DFT results

MoGa [Pnma] by vdW-DF-C09 (remark: doubtful: it includes the strain energy of another functional's geometry) → E − E(I41/amd) -11.25 meV per atom
YSi2 (yttrium silicide) [Fm-3m, No. 225] by LDA (remark: doubtful: it includes the strain energy of another functional's geometry) → E − E(I41/amd) 782.9 meV per atom
ordered Hf0.5Zr0.5O2 [Cmmm, No. 65] by revTPSS (remark: doubtful: it includes the strain energy of another functional's geometry) → E − E(I41/amd) 11.68 meV per atom
CeSn intermetallic [P63/mmc, No. 194] by HSE03 (remark: doubtful: the cells may be in different spin or electronic states, so their differences needn't come from the stated change) → E − E(I41/amd) 357.0 meV per atom
SiO2 [I41/amd, No. 141], anatase polymorph as input by SCAN+rVV10 → E − E(I41/amd) 114.7 meV per atom
AuAg intermetallic [Pm-3m, No. 221] by LDA (VWN) (remark: doubtful: it includes the strain energy of another functional's geometry) → E − E(I41/amd) 58.05 meV per atom
IrPt intermetallic [Pm-3m, No. 221] by RPA@r2SCAN (remark: doubtful: it includes the strain energy of another functional's geometry) → E − E(I41/amd) 341.5 meV per atom
LiFeSe2 (lithium iron selenide) [R-3m, No. 166] by SevenNet-0 (machine-learned potential) → E − E(I41/amd) -44.89 meV per atom